Calculated properties

We ran HSE06 on O(C)-Sc(Si) in 4H-CSi (global-minimum configuration found for each charge state) (remark: not checked against measurements) and found that its (+1/0) charge transition level above the VBM at -1.5% hydrostatic volume change is 2.566 eV, its (+1/0) charge transition level above the VBM at +1.5% hydrostatic volume change is 2.411 eV, its defect level E(+1/0) − E_v, (001) biaxial strain of +2% is 2.230 eV, its CTL (+1/0) from the valence band edge at -1% strain, [100] uniaxial loading, most favourable orientation is 2.435 eV and its CTL (+1/0) from the valence band edge at +1% strain, [100] uniaxial loading, most favourable orientation is 2.375 eV.

When Y(La)-O(i) in hexagonal La2O3 (No. 164) (global-minimum configuration found for each charge state) is calculated with HSE06 (remark: not checked against measurements), the (0/-2) charge transition level above the VBM at -1.5% hydrostatic volume change is 2.379 eV, the (0/-2) charge transition level above the VBM at +1.5% hydrostatic volume change is 2.262 eV, the defect level E(0/-2) − E_v, (001) biaxial strain of -2% is 2.357 eV, the defect level E(0/-2) − E_v, (001) biaxial strain of +2% is 2.167 eV, the CTL (0/-2) from the valence band edge at -1% strain, [100] uniaxial loading, most favourable orientation is 2.299 eV and the CTL (0/-2) from the valence band edge at +1% strain, [100] uniaxial loading, most favourable orientation is 2.310 eV.